Computed values

| formula | space group | system | functional | result |
|---|---|---|---|---|
| ScAlBN3 | P-3m1, trigonal | - | r2SCAN meta-GGA | V/N 10.3 Å^3/atom |
| YAlGa2N4 | Cm, monoclinic | - | DFT (PBE) | CBM effective mass 0.16 m_e |
| WMo2VSe8 | P-6m2 | +1% biaxial strain in the (0001) plane | PBE+D3(BJ) | magnetic moment 0.07 μ_B/atom |
| GeTeO4 | Cmmm, orthorhombic | - | MACE-MPA-0+D3(BJ) (machine-learned potential) | lowest zone-center optical phonon frequency (negative if imaginary) -139.8 cm^-1 |